Task: estimate the DFT-r2SCAN result for an O atom (bonded to 2 In and 1 Ga; 2.90 Å from the defect) at an O vacancy holding one H (charge +1; as H on metal; the missing O was bonded to 3 In and 1 Zn; nearest metals Zn at 2.0 Å, In at 2.0 Å, In at 2.7 Å, In at 3.1 Å and Ga at 3.3 Å) in a-InGaZnO$_4$ cooled at a rate of 3 × 10¹² K/s (remark: such values missed their lab check; a learned potential made the glass).
Answer: C_Q(¹⁷O) 5.87 MHz and quadrupolar asymmetry parameter η$_Q$ 0.37

Task: estimate the PBE0-D3(BJ)/SMD//B3LYP-D4 with no outer waters result for the reaction [SnCl$_3$(H$_2$O)$_3$]⁺ + Cl⁻ ⇌ [SnCl$_4$(H$_2$O)$_2$] + H$_2$O in aqueous solution (remark: the same calculation in ωB97M-V/SMD missed its lab check; the method's mean absolute error on like measurements is 8.8 log units).
Answer: log₁₀ K$_{bind}$ (25 °C) 14.2

Task: estimate the binary-encounter-Bethe (BEB) theory on Hartree-Fock orbitals with an ωB97M-V threshold result for gaseous GeHFCl (name: chlorofluorogermyl radical) (remark: not checked against measurements).
Answer: 10 eV total electron ionisation (EI) cross-section 0.0298 Å², 12 eV total electron ionisation (EI) cross-section 0.214 Å², 15 eV total electron ionisation (EI) cross-section 0.832 Å², 20 eV total electron ionisation (EI) cross-section 2.38 Å², 30 eV total electron ionisation (EI) cross-section 4.75 Å² and 50 eV total electron ionisation (EI) cross-section 6.72 Å²

Task: estimate the rev-vdW-DF2 result for Al(CH$_3$CH(CH$_2$)CH$_3$)2(acac) on Al/Ir-terminated IrAl(110) (acac: acetylacetonate) (remark: this method missed its lab check).
Answer: binding energy to the surface (negative if bound) -1.95 eV and reaction energy to form it from solid aluminum and gaseous CH$_4$, H$_2$O and H$_2$ 6.60 eV

Task: estimate the optB88-vdW//rev-vdW-DF2 result for the reaction Ru(dmbd)(CO)3* → Ru(CH3C(CH)C(CH2)CH3)(CO)3* + H* on Ru/Si-terminated CsCl-type RuSi(110) (dmbd: 2,3-dimethylbutadiene) (remark: the same calculation in rev-vdW-DF2 missed its lab check; the barrier may be too low, as DFT didn't follow the whole path).
Answer: forward barrier E$_a$,fwd, referenced to the adsorbed reactant 1.11 eV and energy of the activated complex relative to the reactant in the gas phase 0.22 eV

Q: What does scalar-relativistic CCSD(T) give for an isolated system of one neutral cesium atom and one neutral bismuth atom (ΔE = E$_{pair}$ − ΣE_atom, lowest electronic state identified) (remark: not checked against measurements; lacks spin-orbit coupling, which matters here)?
A: The interaction energy at a separation of 2 Å is 10.96 eV, the interaction energy at a separation of 2.2 Å is 5.311 eV, the interaction energy at a separation of 2.4 Å is 2.501 eV, the interaction energy at a separation of 2.6 Å is 1.148 eV, the interaction energy at a separation of 2.8 Å is 0.291 eV and the interaction energy at a separation of 3 Å is -0.304 eV.

Q: What does r2SCAN+rVV10 give for BaZrO$_3$ crystallized in a perovskite lattice ((111)-oriented film under 0% biaxial strain, space group C2/m) (remark: not checked against measurements; its symmetry isn't settled)?
A: The O character of the VBM is 0.99, the Zr weight at the conduction band minimum (CBM) is 0.89 and the Ba weight at the conduction band minimum (CBM) is 0.07.

Task: estimate the rev-vdW-DF2 result for the reaction CH3C(O)CHC(CH2)O* → CH2C(O)CHC(CH2)O* + H* on Mo(321) (remark: this method missed its lab check).
Answer: forward barrier E$_a$,fwd, referenced to the adsorbed reactant 0.55 eV

Q: What does r2SCAN+rVV10 on rescaled PBEsol geometries give for the elemental ruthenium (4$\bar{1}$$\bar{3}$0) surface (P6$_3$/mmc) (vicinal, unreconstructed, terrace plane: (10$\bar{1}$0), terrace termination: short d$_{12}$, edge termination: 2nd lowest PBEsol energy, min. CN: 5 (Ru)) (remark: not checked against measurements; run without spin, though a magnetic state lies lower)?
A: The electron work function is 4.48 eV.
In the lab, Ru (hcp, P63/mmc) shows a work function of 4.71 eV (298 K).

Q: What does DFT-HSE06 give for an added N atom (bonded to 3 Al at 1.85 to 1.91 Å and 1 Zn at 2.04 Å; 2.4 Å into the amorphous Al2O3 from the interface) at an O vacancy with 2 N in place of 2 O beside it (charge 0; 1.3 Å into the amorphous Al2O3 from the interface) in a stack of Al$_2$O$_3$ on InGaZn$_4$O$_7$ (both amorphous) (remark: one small model of the interface; includes a wider rearrangement of the stack; atoms move off their sites)?
A: The IAO atomic charge of nitrogen in the electronic ground state is -1.22 e.

Task: estimate the r2SCAN with HSE06 band edges result for C at the Ti position in tetragonal lead(II) titanate (P4mm) (remark: such peaks were too low in GaN).
Answer: PL peak position for radiative electron capture by the +2 charge state 1.62 eV

Task: estimate the rev-vdW-DF2 result for a 3-atom Ru cluster on monolayer WSe2 (unreacted with the surface) (remark: the same calculation in r2SCAN+rVV10 missed its lab check; the flat form isn't level).
Answer: energy of the heaped or upright form less the flat-lying form -0.47 eV

Task: estimate the DFT-r2SCAN result for an interstitial O$_2$ molecule in amorphous In-Ga-Zn oxide (In:Ga:Zn = 3:1:1) (next to a cavity, relaxed structure at charge 0: triplet O$_2$ bound to In through one O at 2.59 Å, second O not metal-bound, E$_F$ at CBM, vs. O$_2$(g)) (remark: a learned potential made the glass; not checked against measurements, and a related check on crystals missed; without dispersion; one site in one model).
Answer: E$_{form}$, charge state 0 0.72 eV

Q: What does PBEsol on r2SCAN+rVV10 geometries give for a free-standing (100) film of 8 cation layers cut from tetragonal (P42/nmc) ZrO2 (indexed on a 3.6 × 3.6 × 5.2 Å cell, with 3 × (O added as a peroxide) on each face per 37 Å² cell) (remark: not checked against measurements; it may have no barrier to the lower form; only metastable)?
A: The surface energy σ (mean of both faces, relative to the crystal and free O2 at 0 K) is 1.93 J m-2, the relative energy ΔE taking the bulk m-phase (P21/c) and isolated O$_2$ at 0 K as zero is 643.0 meV per cation and the absolute electrostatic potential energy difference between the vacuum regions on either side of the slab is 0.00 eV.

Task: estimate the DFT-r2SCAN result for an O atom (bonded to 1 In, 1 Ga and 2 Zn; 2.56 Å from the defect) at an O vacancy (charge +2; the missing O was bonded to 2 In, 1 Ga and 1 Zn; nearest metals Ga at 2.1 Å, Zn at 2.4 Å, In at 2.4 Å, In at 2.6 Å and Ga at 3.2 Å) in a-InGaZnO (In:Ga:Zn = 2:1:2) (remark: not checked against measurements; a learned potential made the glass; without the cell's charged background, about 0.2 eV higher per unit of positive charge; with the core hole its sign may differ).
Answer: initial-state O 1s core-level binding energy shift relative to the O average in the defect-free film 0.30 eV and initial-state oxygen 1s core-electron binding energy minus that of the same atom without the defect 0.28 eV

Task: estimate the DFT-r2SCAN result for Ir (Fm-3m) (in tension along [210], other stresses relaxed) (remark: past the first instability in r2SCAN).
Answer: frequency of the softest non-translational phonon mode in a small supercell under 8.8% tensile strain (negative values denote imaginary modes) -0.71 THz